PBE predicts that ordered Ga0.125Al0.875N in P3m1 (biaxially strained by -0.75% in the (0001) plane) has a volume of 11 Å³/atom.
PET-OMat-S (machine-learned potential) gives the Sr-Au compound SrAu5 in P6/mmm (+0.75% uniaxial deformation along [0001]) a lowest optical phonon at the zone centre (negative if imaginary) of 38.30 cm⁻¹.
PBEsol predicts that the Ru-Cu-Ni compound Ru2CuNi in Pmmm (biaxially strained by +3% in the (001) plane) has a lattice constant a of 2.641 Å, a lattice constant b of 3.846 Å, a lattice constant c of 4.939 Å, a density of 10.74 g/cm³, a mean distance to the nearest neighbour of 2.468 Å and a shortest distance from Cu to its first shell of neighbours of 2.470 Å.
mBJ predicts that antifluorite dimagnesium plumbide (P = 2 GPa) (remark: doubtful: the gap is so narrow that the bands may be inverted) has an electron effective mass of 0.23 m_e. As measured, Mg2Pb (Fm-3m) at ambient pressure has an electron mass of 0.04 m_e.
r2SCAN predicts that iridium nickel silicide (IrNi3Si8) in P4/mmm has a density of states within about 0.4 eV of the Fermi level of 0.169 states/eV per atom.
PW91 predicts that gallium aluminum indium nitride (Ga3AlIn2N6) in P31m (-1.5% uniaxial deformation along [1-100]) has a theoretical smallest direct gap of 1.310 eV.
PBEsol predicts that TiTaNbRu3 in Pmm2 (at 8 GPa) has a volume of 15 Å³/atom.
PBE predicts that rubidium potassium mercury oxide (RbKHgO2) in I4mm (+1.2% uniaxial deformation along [001]) (remark: without LO-TO splitting) has a highest zone-center phonon of 581 cm-1.